* Sr:Hf0.5Zr0.5O2 in the antipolar Pbca phase, 6.25 cation% Sr, with compensating V_O on 3.12% of O sites, clamped to the polar phase's (001) plane at 0% biaxial strain, in its own lowest orientation, one quasi-random Hf15Zr15Sr2O62 cell: HSE06 on r2SCAN+rVV10 geometries (remark: not checked against measurements) top of the occupied states relative to that of the polar orthorhombic Pca2_1 film, anion-aligned -0.11 eV, conduction band minimum relative to that of the polar Pca21 film (aligned at the anions) 0.23 eV
* antipolar orthorhombic (Pbca) HfO2 doped with 6.25 cat.% Ti, clamped to the polar phase's (001) plane at 0% biaxial strain, in its own lowest orientation, one quasi-random Hf30Ti2O64 cell: HSE06 on r2SCAN+rVV10 geometries (remark: not checked against measurements) top of the occupied states relative to that of the polar orthorhombic Pca2_1 film, anion-aligned -0.12 eV, conduction band minimum relative to that of the polar Pca21 film (aligned at the anions) -0.09 eV
* monoclinic (P21/c) Hf0.5Zr0.5O2 with Ca on 6.25% of the cation sites and compensating vacancies on 3.12% of the O sites, clamped to the polar phase's (111) plane at 0% biaxial strain, in its own lowest orientation, one quasi-random Hf15Zr15Ca2O62 cell: HSE06 on r2SCAN+rVV10 geometries (remark: not checked against measurements; the monoclinic phase is strongly distorted) top of the occupied states relative to that of the polar orthorhombic Pca2_1 film, anion-aligned -0.05 eV, conduction band minimum relative to that of the polar Pca21 film (aligned at the anions) 0.11 eV
* tetragonal P42/nmc ZrO2 with La substituting 6.25% of the cation sites and charge-compensating vacancies on 1.56% of the O sites, clamped to the polar phase's (111) plane at +1% biaxial strain, in its own lowest orientation, one quasi-random Zr30La2O63 cell: HSE06 on r2SCAN+rVV10 geometries (remark: not checked against measurements) top of the occupied states relative to that of the polar orthorhombic Pca2_1 film, anion-aligned -0.05 eV, conduction band minimum relative to that of the polar Pca21 film (aligned at the anions) 0.58 eV
* Ce-doped tetragonal ZrO2 (P42/nmc) with 12.5% of the cation sites substituted, clamped to the polar phase's (111) plane at -2% biaxial strain, in its own lowest orientation, one quasi-random Zr28Ce4O64 cell: HSE06 on r2SCAN+rVV10 geometries (remark: not checked against measurements) top of the occupied states relative to that of the polar orthorhombic Pca2_1 film, anion-aligned -0.19 eV, conduction band minimum relative to that of the polar Pca21 film (aligned at the anions) 0.03 eV
* polar orthorhombic ZrO2 (space group 29) with cation-site Be at 3.12% and compensating O vacancies on 1.56% of the O sublattice, clamped to the polar phase's (001) plane at 0% biaxial strain, in its own lowest orientation, one quasi-random Zr31BeO63 cell: HSE06 on r2SCAN+rVV10 geometries (remark: not checked against measurements) top of the occupied states relative to that of the polar orthorhombic Pca2_1 film, anion-aligned 0.00 eV, conduction band minimum relative to that of the polar Pca21 film (aligned at the anions) -0.02 eV
* tetragonal (P42/nmc) Hf0.5Zr0.5O2 with Sr on 3.12% of the cation sites and compensating vacancies on 1.56% of the O sites, clamped to the polar phase's (111) plane at +3% biaxial strain, in its own lowest orientation, one quasi-random Zr16Hf15SrO63 cell: HSE06 on r2SCAN+rVV10 geometries (remark: not checked against measurements; the tetragonal cell is distorted, and is tetragonal only on average) top of the occupied states relative to that of the polar orthorhombic Pca2_1 film, anion-aligned -0.03 eV, conduction band minimum relative to that of the polar Pca21 film (aligned at the anions) 0.36 eV
* orthorhombic antipolar ZrO2 (space group No. 61, Pbca) containing uncompensated oxygen vacancies on 3.12% of the O sublattice, clamped to the polar phase's (001) plane at -2% biaxial strain, in its own lowest orientation, Zr32O62 cell: HSE06 on r2SCAN+rVV10 geometries (remark: not checked against measurements) top of the occupied states relative to that of the polar orthorhombic Pca2_1 film, anion-aligned 0.14 eV, conduction band minimum relative to that of the polar Pca21 film (aligned at the anions) -0.26 eV
* polar orthorhombic (Pca21) HfO2 with Gd on 6.25% of the cation sites and compensating vacancies on 1.56% of the O sites, clamped to the polar phase's (001) plane at -2% biaxial strain, in its own lowest orientation, one quasi-random Hf30Gd2O63 cell: HSE06 on r2SCAN+rVV10 geometries (remark: not checked against measurements; 4f levels left out) top of the occupied states relative to that of the polar orthorhombic Pca2_1 film, anion-aligned -0.08 eV, conduction band minimum relative to that of the polar Pca21 film (aligned at the anions) -0.03 eV
* polar orthorhombic (Pca21) ZrO2 with Lu on 6.25% of the cation sites and compensating vacancies on 1.56% of the O sites, clamped to the polar phase's (111) plane at -2% biaxial strain, in its own lowest orientation, one quasi-random Zr30Lu2O63 cell: HSE06 on r2SCAN+rVV10 geometries (remark: not checked against measurements) top of the occupied states relative to that of the polar orthorhombic Pca2_1 film, anion-aligned 0.00 eV, conduction band minimum relative to that of the polar Pca21 film (aligned at the anions) 0.00 eV
* vacancy-compensated Mg-doped ZrO2 (monoclinic, P21/c) with 6.25% Mg on cation sites and 3.12% vacancies on O sites, clamped to the polar phase's (001) plane at 0% biaxial strain, in its own lowest orientation, one quasi-random Zr30Mg2O62 cell: HSE06 on r2SCAN+rVV10 geometries (remark: not checked against measurements; the polar phase is strongly distorted) top of the occupied states relative to that of the polar orthorhombic Pca2_1 film, anion-aligned -0.13 eV, conduction band minimum relative to that of the polar Pca21 film (aligned at the anions) -0.35 eV
* tetragonal (P42/nmc) Hf0.5Zr0.5O2 with Sn on 6.25% of the cation sites, clamped to the polar phase's (111) plane at +2% biaxial strain, in its own lowest orientation, one quasi-random Hf15Zr15Sn2O64 cell: HSE06 on r2SCAN+rVV10 geometries (remark: not checked against measurements; the tetragonal cell is distorted, and is tetragonal only on average) top of the occupied states relative to that of the polar orthorhombic Pca2_1 film, anion-aligned -0.06 eV, conduction band minimum relative to that of the polar Pca21 film (aligned at the anions) 0.16 eV
* monoclinic (P21/c) HfO2 with In on 6.25% of the cation sites and compensating vacancies on 1.56% of the O sites, clamped to the polar phase's (001) plane at 0% biaxial strain, in its own lowest orientation, one quasi-random Hf30In2O63 cell: HSE06 on r2SCAN+rVV10 geometries (remark: not checked against measurements) top of the occupied states relative to that of the polar orthorhombic Pca2_1 film, anion-aligned -0.05 eV, conduction band minimum relative to that of the polar Pca21 film (aligned at the anions) -0.17 eV
* (Y,Ta)-codoped Hf0.5Zr0.5O2 in the non-polar Pbcn phase, with Y on 6.25% and Ta on 6.25% of cation sites, clamped to the polar phase's (001) plane at 0% biaxial strain, in its own lowest orientation, one quasi-random Hf14Zr14Y2Ta2O64 cell: HSE06 on r2SCAN+rVV10 geometries (remark: not checked against measurements) top of the occupied states relative to that of the polar orthorhombic Pca2_1 film, anion-aligned -0.35 eV, conduction band minimum relative to that of the polar Pca21 film (aligned at the anions) 0.09 eV
* Al/Ta co-doped tetragonal ZrO2 (P42/nmc) with 6.25% Al and 6.25% Ta on the cation sites, clamped to the polar phase's (001) plane at 0% biaxial strain, in its own lowest orientation, one quasi-random Zr28Al2Ta2O64 cell: HSE06 on r2SCAN+rVV10 geometries (remark: not checked against measurements) top of the occupied states relative to that of the polar orthorhombic Pca2_1 film, anion-aligned -0.13 eV, conduction band minimum relative to that of the polar Pca21 film (aligned at the anions) 0.08 eV
* Mg:HfO2 in the antipolar Pbca phase, 6.25 cation% Mg, with compensating V_O on 3.12% of O sites, clamped to the polar phase's (111) plane at 0% biaxial strain, in its own lowest orientation, one quasi-random Hf30Mg2O62 cell: HSE06 on r2SCAN+rVV10 geometries (remark: not checked against measurements) top of the occupied states relative to that of the polar orthorhombic Pca2_1 film, anion-aligned -0.09 eV, conduction band minimum relative to that of the polar Pca21 film (aligned at the anions) 0.10 eV
* tetragonal (P42/nmc) Hf0.5Zr0.5O2 with Be on 3.12% of the cation sites and compensating vacancies on 1.56% of the O sites, clamped to the polar phase's (111) plane at -2% biaxial strain, in its own lowest orientation, one quasi-random Zr16Hf15BeO63 cell: HSE06 on r2SCAN+rVV10 geometries (remark: not checked against measurements; the tetragonal cell is distorted, and is tetragonal only on average) top of the occupied states relative to that of the polar orthorhombic Pca2_1 film, anion-aligned -0.06 eV, conduction band minimum relative to that of the polar Pca21 film (aligned at the anions) 0.10 eV
* antipolar Pbca phase of HfO2 with 3.12% of anion sites occupied by N and 1.56% of O sites left vacant for charge compensation, clamped to the polar phase's (001) plane at 0% biaxial strain, in its own lowest orientation, Hf32O61N2 cell: HSE06 on r2SCAN+rVV10 geometries (remark: not checked against measurements) top of the occupied states relative to that of the polar orthorhombic Pca2_1 film, anion-aligned 0.06 eV, conduction band minimum relative to that of the polar Pca21 film (aligned at the anions) -0.04 eV
* monoclinic P21/c HfO2 co-doped with Al (6.25%) and Ta (6.25%) on the cation sublattice, clamped to the polar phase's (001) plane at 0% biaxial strain, in its own lowest orientation, one quasi-random Hf28Al2Ta2O64 cell: HSE06 on r2SCAN+rVV10 geometries (remark: not checked against measurements) top of the occupied states relative to that of the polar orthorhombic Pca2_1 film, anion-aligned -0.03 eV, conduction band minimum relative to that of the polar Pca21 film (aligned at the anions) -0.14 eV
* scandium-doped o-HfO2 (Pbcn), dopant content 6.25% of cation sites, compensating oxygen-vacancy content 1.56% of oxygen sites, clamped to the polar phase's (111) plane at +3% biaxial strain, in its own lowest orientation, one quasi-random Hf30Sc2O63 cell: HSE06 on r2SCAN+rVV10 geometries (remark: not checked against measurements) top of the occupied states relative to that of the polar orthorhombic Pca2_1 film, anion-aligned -0.31 eV, conduction band minimum relative to that of the polar Pca21 film (aligned at the anions) -0.08 eV
* tetragonal (P42/nmc) ZrO2 with Al on 12.5% of the cation sites and compensating vacancies on 3.12% of the O sites, clamped to the polar phase's (111) plane at 0% biaxial strain, in its own lowest orientation, one quasi-random Zr28Al4O62 cell: HSE06 on r2SCAN+rVV10 geometries (remark: not checked against measurements; the polar phase is strongly distorted; the tetragonal cell is distorted, and is tetragonal only on average) top of the occupied states relative to that of the polar orthorhombic Pca2_1 film, anion-aligned -0.08 eV, conduction band minimum relative to that of the polar Pca21 film (aligned at the anions) -0.01 eV